chlorine transfer from SiClI2* to the Sc/Si-terminated ScSi(010) surface (c < a < b axis convention) to give SiI2* and Cl* was studied in rev-vdW-DF2 (remark: a reactant or product has no intact minimum; further bonds break past the saddle), where its Cl-Si distance in the transition state (breaking bond) equals 2.92 Å, its magnitude of the transition state's imaginary frequency (rigid slab) equals 29 cm-1, its net Bader charge on the adsorbate in the transition state equals -1.21 e and its zero-point correction to the forward barrier equals -0.02 eV.
SiBr3Cl* dissociation to SiBr3* + Cl* over the hexagonal MoSi2(10-11) surface with Si termination was studied in rev-vdW-DF2 (remark: the surface itself rearranges), where its Cl-Si distance in the transition state (breaking bond) equals 2.38 Å, its magnitude of the transition state's imaginary frequency (rigid slab) equals 95 cm-1, its net Bader charge on the adsorbate in the transition state equals -0.42 e and its zero-point correction to the forward barrier equals -0.03 eV.